First-principles data

Task: estimate the PBE result for AlLa5O9 [P3m1, trigonal].
Answer: D_calc 6.188 g/cc, average nearest-neighbour interatomic distance 2.318 Å, cell length a 3.864 Å, c lattice constant 17.96 Å and average nearest-neighbor distance at the 4-coordinate Al site 2.130 Å

Task: estimate the HSE06@PBE result for Zn2HgCd3Se6 [P3m1, trigonal] (ε_biax = +1.5% in the (0001) plane).
Answer: calculated band gap 0.93 eV